Simulation summary

r2SCAN predicts that CdCa4O5 (I4/m, No. 87) has a G-modulus of 75 GPa and a modulus of elasticity in tension of 186 GPa.

r2SCAN predicts that Al2TiGe (I4/mmm, No. 139) has a G-modulus of 70 GPa and a modulus of elasticity in tension of 175 GPa.

r2SCAN+U predicts that CuAl3O6 (Cm) has a G-modulus of 99 GPa and a modulus of elasticity in tension of 253 GPa.

r2SCAN+rVV10 predicts that BiPd8S (I4/mmm, No. 139) has a G-modulus of 32 GPa and a modulus of elasticity in tension of 85 GPa.

r2SCAN+U gives copper(I) vanadate (Cu3VO4) (C2/c, No. 15) a G-modulus of 24 GPa and a modulus of elasticity in tension of 65 GPa.

r2SCAN predicts that BiSc2O (P4/nmm, No. 129) has a G-modulus of 38 GPa and a modulus of elasticity in tension of 100 GPa.

r2SCAN predicts that Cd15PdTe15 (Pmn21) has a G-modulus of 14 GPa and a modulus of elasticity in tension of 37 GPa.

PBEsol gives SnFe2AgSe6 (P-1, No. 2) a G-modulus of 50 GPa and a modulus of elasticity in tension of 129 GPa.

PBEsol gives silver tantalate (AgTaO3) (R-3c, No. 167) a G-modulus of 73 GPa and a modulus of elasticity in tension of 195 GPa.

r2SCAN predicts that K2InGaS4 (C2/c) has a G-modulus of 15 GPa and a modulus of elasticity in tension of 38 GPa.

r2SCAN+rVV10 gives CsRbSH2Se (Pm, No. 6) a G-modulus of 4 GPa and a modulus of elasticity in tension of 11 GPa.

r2SCAN gives Al4IrBaSi2 (P4/mmm, No. 123) a G-modulus of 57 GPa and a modulus of elasticity in tension of 143 GPa.

r2SCAN predicts that Ga2PtMg (Cmcm, No. 63) has a G-modulus of 31 GPa and a modulus of elasticity in tension of 86 GPa.

PBEsol predicts that AlCu2Tb (Fm-3m, No. 225) has a G-modulus of 32 GPa and a modulus of elasticity in tension of 87 GPa.

r2SCAN gives SnAl2MgN4 (Pmn21, No. 31) a G-modulus of 93 GPa and a modulus of elasticity in tension of 236 GPa.

r2SCAN+U predicts that MoTeO6 (P21/c, No. 14) has a G-modulus of 94 GPa and a modulus of elasticity in tension of 205 GPa.